Simulation summary

With r2SCAN meta-GGA, we obtain for the Ba2Fe2O5 (102) surface (space group #123) an IP of 4.26 eV. With r2SCAN+rVV10, we obtain for the GdIn6GaSe20 (20-1) surface (space group #3) an IP of 5.49 eV. With r2SCAN+rVV10, we obtain for the K3SbO4 (10-1) surface (space group #13) an IP of 4.18 eV. With r2SCAN meta-GGA, we obtain for the HoWO4Cl (001) surface (space group #12) (remark: 4f levels left out) an IP of 8.79 eV. With r2SCAN+rVV10, we obtain for the (001) surface of KGa2RuO6 (space group Cmcm) an IP of 3.77 eV. With r2SCAN+rVV10, we obtain for the NaAcS2 (0001) surface (space group #166) an IP of 4.32 eV. With r2SCAN+rVV10, we obtain for the Ge4As2Te7 (0001) surface (space group #166) an IP of 4.48 eV. With r2SCAN+rVV10, we obtain for the CuZnTaTe4 (001) surface (space group #23) an IP of 5.35 eV.